{"formula": "wurtzite AlN", "case": "Si substituting for Al paired with Zr substituting for Al, charge +1, spin 1/2, about C1 symmetry, nucleus: N with 1 Si at 1.73 Å, 2 Al at 1.91 to 1.92 Å and 1 Zr at 2.16 Å, 2.16 Å from the atom with the most spin", "xc": "HSE06 hybrid DFT", "isotropic ¹⁴N hfcc [MHz]": 2.38, "¹⁴N anisotropic hyperfine constant b (A∥ = a + 2b) [MHz]": 1.38, "¹⁴N nuclear quadrupole coupling constant [MHz]": -1.09, "EFG asymmetry parameter η": 0.85, "atomic spin population (Voronoi partitioning) [electrons]": 0.050, "s-projected spin magnetization within the atom's PAW sphere [electrons]": 0.001}
{"formula": "wurtzite GaN", "sg": "P63mc", "case": "Nb on Ga's site, charge 0, spin 1, about C3v symmetry, nucleus: N with 3 Ga at 1.93 to 1.94 Å and 1 Nb at 2.07 Å, 2.07 Å from the atom with the most spin, mean of 3 alike", "xc": "PBEsol on HSE06 geometries", "isotropic ¹⁴N hfcc [MHz]": -1.47, "¹⁴N anisotropic hyperfine constant b (A∥ = a + 2b) [MHz]": 0.60, "¹⁴N nuclear quadrupole coupling constant [MHz]": -1.39, "atomic spin population (Voronoi partitioning) [electrons]": 0.062}